{"formula": "KLaS₂ (potassium lanthanum sulfide)", "sg": "R-3m", "xc": "r2SCAN+rVV10 shifted to the HSE06 gap", "refractive index at long wavelengths": 2.13, "electronic permittivity": 4.55, "refractive index at 589 nm": 2.23, "birefringence at long wavelengths": 0.116, "birefringence at 589 nm": 0.141, "Abbe number": 15}
{"formula": "AgCuTiTe₃ (silver copper titanium telluride)", "sg": "C2/m", "xc": "r2SCAN+rVV10 shifted to the HSE06 gap", "refractive index at long wavelengths": 4.26, "electronic permittivity": 18.2, "refractive index at 589 nm": 3.65, "birefringence at long wavelengths": 0.767, "birefringence at 589 nm": 0.673, "onset of direct absorption at 1 per μm [eV]": 0.71}
{"formula": "Cs3ZrOF5", "sg": "I4mm", "xc": "r2SCAN shifted to the HSE06 gap", "refractive index at long wavelengths": 1.54, "electronic permittivity": 2.38, "refractive index at 589 nm": 1.56, "birefringence at long wavelengths": 0.066, "birefringence at 589 nm": 0.071, "Abbe number": 62}
{"formula": "B₃KO₉Zn₄", "sg": "P2/c", "xc": "r2SCAN shifted to the HSE06 gap", "refractive index at long wavelengths": 1.63, "electronic permittivity": 2.65, "refractive index at 589 nm": 1.64, "birefringence at long wavelengths": 0.061, "birefringence at 589 nm": 0.064, "Abbe number": 57}
{"formula": "AgCuS (silver copper sulfide)", "sg": "Cmcm", "xc": "r2SCAN shifted to the HSE06 gap", "refractive index at long wavelengths": 2.97, "electronic permittivity": 8.85, "refractive index at 589 nm": 3.24, "birefringence at long wavelengths": 0.289, "birefringence at 589 nm": 0.709, "onset of direct absorption at 1 per μm [eV]": 1.31}
{"formula": "Ti₂OsPtSb₂ (titanium osmium platinum antimonide)", "sg": "I-42d", "xc": "r2SCAN shifted to the HSE06 gap", "refractive index at long wavelengths": 3.97, "electronic permittivity": 15.7, "refractive index at 589 nm": 5.31, "birefringence at long wavelengths": 0.003, "birefringence at 589 nm": 0.034, "onset of direct absorption at 1 per μm [eV]": 1.95}
{"formula": "CaNi₂RuO₆ (calcium nickel ruthenium oxide)", "sg": "R3", "xc": "r2SCAN+U shifted to the HSE06 gap", "refractive index at long wavelengths": 2.75, "electronic permittivity": 7.59, "refractive index at 589 nm": 2.02, "birefringence at long wavelengths": 0.303, "birefringence at 589 nm": 1.400, "onset of direct absorption at 1 per μm [eV]": 1.88}
{"formula": "Rb2RuCl4F2", "sg": "C2/m", "xc": "r2SCAN+rVV10 shifted to the HSE06 gap", "refractive index at long wavelengths": 1.77, "electronic permittivity": 3.13, "refractive index at 589 nm": 1.82, "birefringence at long wavelengths": 0.145, "birefringence at 589 nm": 0.178, "onset of direct absorption at 1 per μm [eV]": 3.48}
{"formula": "C₁₀H₁₀Cl₂O₃", "sg": "P2₁", "xc": "r2SCAN+rVV10 shifted to the HSE06 gap", "refractive index at long wavelengths": 1.74, "electronic permittivity": 3.03, "refractive index at 589 nm": 1.78, "birefringence at long wavelengths": 0.267, "birefringence at 589 nm": 0.297, "Abbe number": 29}
{"formula": "Rb2LiCrBr6", "sg": "P-3m1", "xc": "r2SCAN+U+rVV10 shifted to the HSE06 gap", "refractive index at long wavelengths": 1.87, "electronic permittivity": 3.51, "refractive index at 589 nm": 1.94, "birefringence at long wavelengths": 0.007, "birefringence at 589 nm": 0.013, "Abbe number": 15}
{"formula": "LiVO(PO4)·2H2O", "sg": "Cmce", "xc": "r2SCAN+U shifted to the HSE06 gap", "refractive index at long wavelengths": 1.67, "electronic permittivity": 2.79, "refractive index at 589 nm": 1.69, "birefringence at long wavelengths": 0.142, "birefringence at 589 nm": 0.148, "Abbe number": 51}
{"formula": "tetragonal AgTe₂Tm", "xc": "r2SCAN+rVV10 shifted to the HSE06 gap", "refractive index at long wavelengths": 3.08, "electronic permittivity": 9.50, "refractive index at 589 nm": 3.72, "birefringence at long wavelengths": 0.089, "birefringence at 589 nm": 0.035, "onset of direct absorption at 1 per μm [eV]": 1.96}
{"formula": "CrPSe₃", "sg": "Pnma", "xc": "r2SCAN+rVV10 shifted to the HSE06 gap", "refractive index at long wavelengths": 3.45, "electronic permittivity": 11.9, "refractive index at 589 nm": 3.68, "birefringence at long wavelengths": 0.377, "birefringence at 589 nm": 0.519, "onset of direct absorption at 1 per μm [eV]": 1.00}
{"formula": "La₃BiO₃ (lanthanum bismuth oxide)", "sg": "C2/m", "xc": "r2SCAN shifted to the HSE06 gap", "refractive index at long wavelengths": 2.96, "electronic permittivity": 8.74, "refractive index at 589 nm": 3.26, "birefringence at long wavelengths": 0.486, "birefringence at 589 nm": 1.777, "onset of direct absorption at 1 per μm [eV]": 1.33}
{"formula": "NaMgUBr₆ (sodium magnesium uranium bromide)", "sg": "P-31c", "xc": "r2SCAN+U shifted to the HSE06 gap", "refractive index at long wavelengths": 1.83, "electronic permittivity": 3.34, "refractive index at 589 nm": 1.88, "birefringence at long wavelengths": 0.036, "birefringence at 589 nm": 0.043, "Abbe number": 17}
{"formula": "C₁₆H₂₀CoN₁₄", "sg": "P-1", "xc": "r2SCAN+rVV10 shifted to the HSE06 gap", "refractive index at long wavelengths": 1.74, "electronic permittivity": 3.02, "refractive index at 589 nm": 1.77, "birefringence at long wavelengths": 0.376, "birefringence at 589 nm": 0.417, "Abbe number": 31}
{"formula": "K₂N₂Se", "sg": "C2/c", "xc": "r2SCAN+rVV10 shifted to the HSE06 gap", "refractive index at long wavelengths": 2.03, "electronic permittivity": 4.13, "refractive index at 589 nm": 2.29, "birefringence at long wavelengths": 0.042, "birefringence at 589 nm": 0.018, "Abbe number": 3.7}
{"formula": "FrPo₂Y", "sg": "P6₃/mmc", "xc": "r2SCAN+rVV10 shifted to the HSE06 gap", "refractive index at long wavelengths": 2.67, "electronic permittivity": 7.13, "refractive index at 589 nm": 3.22, "birefringence at long wavelengths": 0.082, "birefringence at 589 nm": 0.063, "onset of direct absorption at 1 per μm [eV]": 2.15}
{"formula": "Ba₂SmUO₆ (barium samarium uranium oxide)", "sg": "I4/m", "xc": "r2SCAN+U shifted to the HSE06 gap", "refractive index at long wavelengths": 1.99, "electronic permittivity": 3.94, "refractive index at 589 nm": 2.02, "birefringence at long wavelengths": 0.029, "birefringence at 589 nm": 0.031, "Abbe number": 37}
{"formula": "Rb₂Ba₃US₆ (rubidium barium uranium sulfide)", "sg": "C2/m", "xc": "r2SCAN+rVV10 shifted to the HSE06 gap", "refractive index at long wavelengths": 2.02, "electronic permittivity": 4.08, "refractive index at 589 nm": 2.08, "birefringence at long wavelengths": 0.044, "birefringence at 589 nm": 0.058, "Abbe number": 21}
{"formula": "intermetallic Ba₂Pb", "sg": "Pnma", "xc": "r2SCAN shifted to the HSE06 gap", "refractive index at long wavelengths": 4.17, "electronic permittivity": 17.4, "refractive index at 589 nm": 3.00, "birefringence at long wavelengths": 0.096, "birefringence at 589 nm": 0.277, "onset of direct absorption at 1 per μm [eV]": 0.41}
{"formula": "CsPb₂PuBr₈ (cesium lead plutonium bromide)", "sg": "P2/m", "xc": "r2SCAN+rVV10 shifted to the HSE06 gap", "refractive index at long wavelengths": 1.83, "electronic permittivity": 3.36, "refractive index at 589 nm": 1.87, "birefringence at long wavelengths": 0.069, "birefringence at 589 nm": 0.076, "Abbe number": 32}
{"formula": "EuDy2S4", "sg": "Pnma", "xc": "r2SCAN shifted to the HSE06 gap", "refractive index at long wavelengths": 2.45, "electronic permittivity": 6.01, "refractive index at 589 nm": 2.43, "birefringence at long wavelengths": 0.173, "birefringence at 589 nm": 0.288, "onset of direct absorption at 1 per μm [eV]": 1.64}
{"formula": "RbNdW₂O₈ (rubidium neodymium tungsten oxide)", "sg": "C2/c", "xc": "r2SCAN shifted to the HSE06 gap", "refractive index at long wavelengths": 2.04, "electronic permittivity": 4.17, "refractive index at 589 nm": 2.09, "birefringence at long wavelengths": 0.043, "birefringence at 589 nm": 0.046, "Abbe number": 32}